Computed values

* (0001) face of wurtzite-structure ZnO after hydroxylation, carrying 5.6 OH bridges per nm², surface Zn atom (bonded to 4 O; 1.2 Å below the adsorbate-free surface's top heavy atom; one of 4 alike) beside reacted SiH2Cl2 (split into ClH2Si (on O) and Cl (on Zn)), surface concentration Γ = 0.92 nm⁻²: PBEsol ΔSCF on r²SCAN+rVV10 geometries (remark: its lab check passed, but had no case like this; the slab has an unscreened polarization field; the slab's own field lowers the top's lines by roughly 0.2 eV against the substrate's; other products may be lower) Zn 2p3/2 core-level shift with respect to the substrate line 0.26 eV